Calculated properties

Q: What does r²SCAN give for the 11 O atoms (those within 4 Å of the defect) at an O vacancy holding one H (charge +1; as H on metal; the missing O was bonded to 1 Ga and 2 Zn; nearest metals Zn at 1.8 Å, Zn at 2.6 Å, Ga at 3.5 Å, Zn at 3.6 Å and Zn at 3.6 Å) in amorphous InGaZnO4 (remark: not checked against measurements; a learned potential made the glass; includes a lasting rearrangement of the glass; without the cell's charged background, about 0.2 eV higher per unit of positive charge)?
A: The mean initial-state O 1s binding-energy shift (relative to the same atoms without the defect) is 0.03 eV.